First-principles data

r2SCAN+rVV10 predicts that Hf-Nb-O glass (cation ratio Hf:Nb = 77:23) (remark: a learned potential made the glass; this method failed its lab check; its conductivities tend to be low) has a κAF at 300 K of 0.816 W/mK and a thermal diffusivity at 300 K of 0.328 mm²/s.
r2SCAN+rVV10 gives Si38Al2.9O16.5N42.6 glass (remark: a learned potential made the glass; this method failed its lab check; its conductivities tend to be low) a κAF at 300 K of 1.35 W/mK and a thermal diffusivity at 300 K of 0.655 mm²/s.
r2SCAN+rVV10 predicts that amorphous Si65Al35 oxynitride with 22% N (remark: a learned potential made the glass; this method failed its lab check; its conductivities tend to be low) has a κAF at 300 K of 1.11 W/mK and a thermal diffusivity at 300 K of 0.550 mm²/s.
r2SCAN+rVV10 predicts that Si-B-Zr-O glass (cation ratio Si:B:Zr = 52:25:23) (remark: a learned potential made the glass; this method failed its lab check; its conductivities tend to be low) has a κAF at 300 K of 0.695 W/mK and a thermal diffusivity at 300 K of 0.375 mm²/s.